First-principles data

Ba2MnTiO5 in Ima2, start: HSE06 by spin-polarised G0W0 from HSE06 (with r²SCAN+U's spin-orbit coupling added) => Eg (HSE06+G0W0+SOC) 2.79 eV, splitting between majority- and minority-spin CBMs (HSE06-based G0W0, SOC included) 0.00 eV, energy of the lowest unoccupied d state above the CBM (G0W0 on HSE06, with SOC) 0.19 eV
In₃VO₆ in R3̄, start: HSE06 by spin-polarised G0W0 from HSE06 (with r²SCAN+U's spin-orbit coupling added) => Eg (HSE06+G0W0+SOC) 1.93 eV, splitting between majority- and minority-spin CBMs (HSE06-based G0W0, SOC included) 0.09 eV, energy of the lowest unoccupied d state above the CBM (G0W0 on HSE06, with SOC) 1.39 eV
Cu₃MgFe₂O₈ in C2/m, start: HSE06 by spin-polarised G0W0 from HSE06 (with PBEsol+U's spin-orbit coupling added) => Eg (HSE06+G0W0+SOC) 1.24 eV, splitting between majority- and minority-spin CBMs (HSE06-based G0W0, SOC included) 2.22 eV, energy of the lowest unoccupied d state above the CBM (G0W0 on HSE06, with SOC) 0.00 eV